r²SCAN+rVV10 shifted to the HSE06 gap gives CdAt2 in R-3m a calculated absorption onset energy minus bandgap of 0.27 eV, a direct absorption onset at α = 10 μm⁻¹ of 3.33 eV, an α at 589 nm (direct transitions only) of 0.00 per μm and an ideal solar cell efficiency η (thickness L = 0.5 μm, direct absorption) of 12.7 %.
r²SCAN+U shifted to the HSE06 gap gives BaV13O18 in P-1 a calculated absorption onset energy minus bandgap of 0.07 eV, a direct absorption onset at α = 10 μm⁻¹ of 1.59 eV, an α at 589 nm (direct transitions only) of 41 per μm and an ideal solar cell efficiency η (thickness L = 0.5 μm, direct absorption) of 30.5 %.
r²SCAN shifted to the HSE06 gap predicts that CaGdON in P4/mmm, no. 123 has a calculated absorption onset energy minus bandgap of 0.00 eV, a direct absorption onset at α = 10 μm⁻¹ of 2.41 eV, an α at 589 nm (direct transitions only) of 8.3 per μm and an ideal solar cell efficiency η (thickness L = 0.5 μm, direct absorption) of 25.9 %.
r²SCAN+rVV10 shifted to the HSE06 gap predicts that Sb2Se in P1 has a calculated absorption onset energy minus bandgap of 0.25 eV, a direct absorption onset at α = 10 μm⁻¹ of 1.06 eV, an α at 589 nm (direct transitions only) of 30 per μm and an ideal solar cell efficiency η (thickness L = 0.5 μm, direct absorption) of 20.0 %.
r²SCAN+rVV10 shifted to the HSE06 gap predicts that β-CsPbIBr2 has a calculated absorption onset energy minus bandgap of 0.06 eV, a direct absorption onset at α = 10 μm⁻¹ of 2.98 eV, an α at 589 nm (direct transitions only) of 0.00 per μm and an ideal solar cell efficiency η (thickness L = 0.5 μm, direct absorption) of 17.4 %.
r²SCAN+rVV10 shifted to the HSE06 gap gives Ag2MnGeTe4 in I-42m a calculated absorption onset energy minus bandgap of 0.03 eV, a direct absorption onset at α = 10 μm⁻¹ of 1.38 eV, an α at 589 nm (direct transitions only) of 14 per μm and an ideal solar cell efficiency η (thickness L = 0.5 μm, direct absorption) of 24.4 %.
r²SCAN shifted to the HSE06 gap predicts that Bi4O7 in P-1 has a calculated absorption onset energy minus bandgap of 0.22 eV, a direct absorption onset at α = 10 μm⁻¹ of 2.98 eV, an α at 589 nm (direct transitions only) of 0.00 per μm and an ideal solar cell efficiency η (thickness L = 0.5 μm, direct absorption) of 12.5 %.
r²SCAN shifted to the HSE06 gap predicts that BiAlRuO6 in P42nm, no. 102 has a calculated absorption onset energy minus bandgap of 0.06 eV, a direct absorption onset at α = 10 μm⁻¹ of 1.72 eV, an α at 589 nm (direct transitions only) of 24 per μm and an ideal solar cell efficiency η (thickness L = 0.5 μm, direct absorption) of 30.6 %.
r²SCAN+U shifted to the HSE06 gap gives LaTiO3 in R-3c, no. 167 a calculated absorption onset energy minus bandgap of 0.52 eV, a direct absorption onset at α = 10 μm⁻¹ of 2.47 eV, an α at 589 nm (direct transitions only) of 0.00 per μm and an ideal solar cell efficiency η (thickness L = 0.5 μm, direct absorption) of 9.6 %.
r²SCAN+U+rVV10 shifted to the HSE06 gap predicts that TiH2Cl3 in P63/mmc, no. 194 has a calculated absorption onset energy minus bandgap of 1.47 eV, a direct absorption onset at α = 10 μm⁻¹ of 4.03 eV, an α at 589 nm (direct transitions only) of 0.00 per μm and an ideal solar cell efficiency η (thickness L = 0.5 μm, direct absorption) of 1.9 %.
r²SCAN+rVV10 shifted to the HSE06 gap predicts that Rb3PrTm2Te6 in C2/m (remark: 4f levels left out) has a calculated absorption onset energy minus bandgap of 0.87 eV, a direct absorption onset at α = 10 μm⁻¹ of 2.92 eV, an α at 589 nm (direct transitions only) of 0.00 per μm and an ideal solar cell efficiency η (thickness L = 0.5 μm, direct absorption) of 4.7 %.
r²SCAN shifted to the HSE06 gap gives TaP2O7 in P21, no. 4 a calculated absorption onset energy minus bandgap of 0.11 eV, a direct absorption onset at α = 10 μm⁻¹ of 2.09 eV, an α at 589 nm (direct transitions only) of 12 per μm and an ideal solar cell efficiency η (thickness L = 0.5 μm, direct absorption) of 18.0 %.
r²SCAN+rVV10 shifted to the HSE06 gap gives CsLi2OsBr8 in P-1, no. 2 a calculated absorption onset energy minus bandgap of 0.01 eV, a direct absorption onset at α = 10 μm⁻¹ of 1.48 eV, an α at 589 nm (direct transitions only) of 16 per μm and an ideal solar cell efficiency η (thickness L = 0.5 μm, direct absorption) of 33.0 %.
r²SCAN+U shifted to the HSE06 gap gives alpha-FeMoO4 a calculated absorption onset energy minus bandgap of 0.15 eV, a direct absorption onset at α = 10 μm⁻¹ of 2.23 eV, an α at 589 nm (direct transitions only) of 1.3 per μm and an ideal solar cell efficiency η (thickness L = 0.5 μm, direct absorption) of 20.2 %.
r²SCAN shifted to the HSE06 gap gives IrAsS in Pmn21, no. 31 a calculated absorption onset energy minus bandgap of 0.60 eV, a direct absorption onset at α = 10 μm⁻¹ of 2.72 eV, an α at 589 nm (direct transitions only) of 0.00 per μm and an ideal solar cell efficiency η (thickness L = 0.5 μm, direct absorption) of 10.8 %.
r²SCAN+rVV10 shifted to the HSE06 gap gives RbNaLiP in R3m, no. 160 a calculated absorption onset energy minus bandgap of 0.07 eV, a direct absorption onset at α = 10 μm⁻¹ of 2.13 eV, an α at 589 nm (direct transitions only) of 9.7 per μm and an ideal solar cell efficiency η (thickness L = 0.5 μm, direct absorption) of 19.4 %.
r²SCAN+rVV10 shifted to the HSE06 gap gives KBiHgS3 in P21/m, no. 11 a calculated absorption onset energy minus bandgap of 0.05 eV, a direct absorption onset at α = 10 μm⁻¹ of 2.89 eV, an α at 589 nm (direct transitions only) of 0.00 per μm and an ideal solar cell efficiency η (thickness L = 0.5 μm, direct absorption) of 11.8 %.
r²SCAN shifted to the HSE06 gap gives Ba2BiPdO6 in C2/m, no. 12 a calculated absorption onset energy minus bandgap of 0.17 eV, a direct absorption onset at α = 10 μm⁻¹ of 1.91 eV, an α at 589 nm (direct transitions only) of 24 per μm and an ideal solar cell efficiency η (thickness L = 0.5 μm, direct absorption) of 25.5 %.
r²SCAN shifted to the HSE06 gap with spin–orbit coupling gives Tl2BiScS4 in P2/m a calculated absorption onset energy minus bandgap of 0.62 eV, a direct absorption onset at α = 10 μm⁻¹ of 1.97 eV, an α at 589 nm (direct transitions only) of 12 per μm and an ideal solar cell efficiency η (thickness L = 0.5 μm, direct absorption) of 13.4 %.
r²SCAN shifted to the HSE06 gap predicts that SrCaGaGeN in P21/m, no. 11 has a calculated absorption onset energy minus bandgap of 1.00 eV, a direct absorption onset at α = 10 μm⁻¹ of 1.55 eV, an α at 589 nm (direct transitions only) of 31 per μm and an ideal solar cell efficiency η (thickness L = 0.5 μm, direct absorption) of 5.9 %.
r²SCAN+U shifted to the HSE06 gap gives CrSnVO6 in P42nm, no. 102 a calculated absorption onset energy minus bandgap of 0.09 eV, a direct absorption onset at α = 10 μm⁻¹ of 2.35 eV, an α at 589 nm (direct transitions only) of 4.7 per μm and an ideal solar cell efficiency η (thickness L = 0.5 μm, direct absorption) of 22.4 %.
r²SCAN+rVV10 shifted to the HSE06 gap gives C12H14Cu3N16O6 in P-1, no. 2 a calculated absorption onset energy minus bandgap of 0.58 eV, a direct absorption onset at α = 10 μm⁻¹ of 3.38 eV, an α at 589 nm (direct transitions only) of 0.00 per μm and an ideal solar cell efficiency η (thickness L = 0.5 μm, direct absorption) of 2.7 %.
r²SCAN+rVV10 shifted to the HSE06 gap predicts that K3Pm2TmTe6 in C2/m, no. 12 (remark: 4f levels left out) has a calculated absorption onset energy minus bandgap of 0.88 eV, a direct absorption onset at α = 10 μm⁻¹ of 2.86 eV, an α at 589 nm (direct transitions only) of 0.00 per μm and an ideal solar cell efficiency η (thickness L = 0.5 μm, direct absorption) of 5.0 %.
r²SCAN+rVV10 shifted to the HSE06 gap predicts that PbSe2 in C2/m, no. 12 has a calculated absorption onset energy minus bandgap of 0.10 eV, a direct absorption onset at α = 10 μm⁻¹ of 2.00 eV, an α at 589 nm (direct transitions only) of 11 per μm and an ideal solar cell efficiency η (thickness L = 0.5 μm, direct absorption) of 29.2 %.